Sm<sub>3</sub>InN (Pm-3m, No. 221)
functional: r²SCAN
mean force-constant self-term for Sm: 110 N/m
mean force-constant self-term for In: 66 N/m
mean force-constant self-term for N: 119 N/m

6H-A Ba<sub>3</sub>NiSb<sub>2</sub>O<sub>9</sub>, evaluated at temperature T = 600 K
functional: r2SCAN+U
phononic part of the thermal conductivity for heat flow along the crystallographic a axis: 1.4 W/(m·K)
lattice thermal conductivity along the b axis: 1.4 W/(m·K)
lattice thermal conductivity κ<sub>l</sub> in the c direction: 1.4 W/(m·K)

SrSbF5 (Pbcm), holes
functional: r2SCAN + SOC
peak relaxation-time-normalized power factor at 300 K: 6.9 ×10¹⁰ W/(m K² s)
peak relaxation-time-normalized power factor at 600 K: 13 ×10¹⁰ W/(m K² s)
peak relaxation-time-normalized power factor at 900 K: 18 ×10¹⁰ W/(m K² s)

CaRu<sub>2</sub>SiP (I4mm, No. 107)
functional: r²SCAN
bulk resistivity at room temperature: 27 μΩ·cm

Mn<sub>3</sub>CrO<sub>6</sub> (R-3, No. 148), evaluated at temperature T = 600 K
functional: r2SCAN+U
lattice thermal conductivity κ<sub>L</sub>: 3.7 W/(m·K)
κ<sub>L</sub> (isotopically pure): 3.7 W/(m·K)
lattice thermal conductivity at a crystallite size of 100 nm: 2.9 W/(m·K)
lattice thermal diffusivity α<sub>L</sub>: 1.0 mm²/s
constant-volume volumetric heat capacity ρc_v: 3.74 MJ/(m³ K)
heat-capacity-weighted anharmonic phonon linewidth as a percentage of frequency: 4.0

CdI2-type VCl2 (P-3m1)
functional: r2SCAN+U+rVV10
calculated band-gap energy: 3.2 eV

β-SbO<sub>2</sub>, hole carriers
functional: HSE06 + SOC
Seebeck coefficient at 300 K and a carrier concentration of 1e+18 cm⁻³: 632 μV/K
Seebeck coefficient at 300 K and a carrier concentration of 1e+19 cm⁻³: 434 μV/K
Seebeck coefficient at 300 K and a carrier concentration of 1e+20 cm⁻³: 238 μV/K
Seebeck coefficient at 300 K and a carrier concentration of 1e+21 cm⁻³: 74 μV/K

LaZnAl<sub>2</sub>Si (I4mm, No. 107)
functional: r²SCAN
energy below which phonons contribute half of the electrical resistivity at 77 K: 13 meV

Ruddlesden–Popper Sr<sub>3</sub>Ti<sub>2</sub>O<sub>7</sub> (I4/mmm, No. 139)
functional: r²SCAN
remark: without LO-TO splitting
ω<sub>max</sub>(Γ): 689 cm-1

SrCaMgSbAs (Cmc2<sub>1</sub>, No. 36), evaluated at temperature T = 600 K
functional: r2SCAN+rVV10
median free path ℓ of the phonons that carry heat: 15 nm
thermal-conductivity-weighted median phonon group velocity: 2.1 km/s
thermal-conductivity-weighted median phonon lifetime: 5.9 ps

ScInCrF<sub>6</sub> (C2, No. 5)
functional: r2SCAN+U and HSE06
maximum e<sub>33</sub> over all directions: 0.50 C/m2
maximum longitudinal piezoelectric strain coefficient: 14.0 pC/N
highest shear-mode piezoelectric charge coefficient: 31.6 pC/N
magnitude of the hydrostatic piezoelectric coefficient d<sub>h</sub>: 13.0 pC/N
max. longitudinal piezo voltage constant g: 150 mV m/N
largest squared thickness coupling factor: 6.1 %

Sr<sub>6</sub>CdSn(BO<sub>3</sub>)<sub>6</sub> (R-3, No. 148), hole carriers
functional: HSE06 + SOC
remark: The holes are so heavy that they may hop rather than move in bands, which the calculation assumes
Seebeck coefficient at 900 K and a carrier concentration of 1e+18 cm⁻³: 844 μV/K
Seebeck coefficient at 900 K and a carrier concentration of 1e+19 cm⁻³: 646 μV/K
Seebeck coefficient at 900 K and a carrier concentration of 1e+20 cm⁻³: 447 μV/K
Seebeck coefficient at 900 K and a carrier concentration of 1e+21 cm⁻³: 248 μV/K

hcp Re
functional: r²SCAN
rms displacement of Re along c at 298 K: 0.057 Å
298 K rms displacement ⟨u_⊥c²⟩^(1/2) of rhenium atoms: 0.051 Å

AgGaSeS (Cc, No. 9), hole carriers
functional: HSE06 + SOC
Seebeck coefficient at 600 K and a carrier concentration of 1e+18 cm⁻³: 617 μV/K
Seebeck coefficient at 600 K and a carrier concentration of 1e+19 cm⁻³: 421 μV/K
Seebeck coefficient at 600 K and a carrier concentration of 1e+20 cm⁻³: 244 μV/K
Seebeck coefficient at 600 K and a carrier concentration of 1e+21 cm⁻³: 123 μV/K

CaLu<sub>2</sub>O<sub>4</sub> (Fd-3m, No. 227), n-type carriers
functional: r2SCAN + SOC
Seebeck coefficient at 900 K and a carrier concentration of 1e+18 cm⁻³: -528 μV/K
Seebeck coefficient at 900 K and a carrier concentration of 1e+19 cm⁻³: -332 μV/K
Seebeck coefficient at 900 K and a carrier concentration of 1e+20 cm⁻³: -156 μV/K

CuHg<sub>2</sub>GaS<sub>4</sub> (I-4, No. 82)
functional: r²SCAN
percentage change in lattice constant a for a volume change of 1%: 0.30
linear strain along c (%) per 1% increase in volume: 0.39

CaGeS<sub>2</sub> (Pmc2<sub>1</sub>, No. 26), evaluated at temperature T = 300 K
functional: r²SCAN
median heat-carrier speed in the least thermally conductive direction: 1.8 km/s
median relaxation time of heat-carrying phonons along the lowest-κ direction: 3.4 ps

MnGeON (P4/nmm, No. 129)
functional: r2SCAN+rVV10
remark: has imaginary modes; without LO-TO splitting
ω<sub>max</sub>(Γ): 626 cm-1

ZnB2C8N8 (No. 164)
functional: r2SCAN+rVV10
vibrational contribution to the free energy at 50 K: 119 meV per atom
vibrational contribution to the free energy at 100 K: 117 meV per atom
vibrational contribution to the free energy at 200 K: 107 meV per atom
vibrational contribution to the free energy at 298 K: 90 meV per atom
vibrational contribution to the free energy at 600 K: 9 meV per atom
vibrational contribution to the free energy at 1000 K: -147 meV per atom

Sc<sub>2</sub>Hf<sub>3</sub>N<sub>4</sub> (P-3m1, No. 164)
functional: r²SCAN
square root of the per-axis mean-square displacement (MSD) of Sc at 298 K: 0.055 Å
square root of the per-axis mean-square displacement (MSD) of Hf at 298 K: 0.052 Å
square root of the per-axis mean-square displacement (MSD) of N at 298 K: 0.060 Å

Ca3Hf2ZrN6 (C2/m), at 300 K
functional: r²SCAN
3rd-order/2nd-order force ratio in percent for thermal displacements with classical statistics: 11
four-phonon scattering as a percentage of all scattering of heat-carrying phonons: 7
Wigner coherence term as a percentage of total κ<sub>L</sub>: 5

Ba2SeS (Pmmn)
functional: r2SCAN+rVV10
square root of the per-axis mean-square displacement (MSD) of Ba at 298 K: 0.100 Å
square root of the per-axis mean-square displacement (MSD) of Se at 298 K: 0.103 Å
square root of the per-axis mean-square displacement (MSD) of S at 298 K: 0.107 Å

Ca<sub>2</sub>Cu<sub>2</sub>HfS<sub>5</sub> (C2/m, No. 12), evaluated at temperature T = 300 K
functional: r²SCAN
50% quantile of the κ<sub>L</sub>-weighted phonon frequency distribution: 44 cm-1
90% quantile of the κ<sub>L</sub>-weighted phonon frequency distribution: 126 cm-1

Pt(NO<sub>3</sub>)<sub>2</sub> (P2<sub>1</sub>/c, No. 14)
functional: r2SCAN+rVV10
square root of the per-axis mean-square displacement (MSD) of Pt at 0 K: 0.032 Å
square root of the per-axis mean-square displacement (MSD) of N at 0 K: 0.052 Å
square root of the per-axis mean-square displacement (MSD) of O at 0 K: 0.063 Å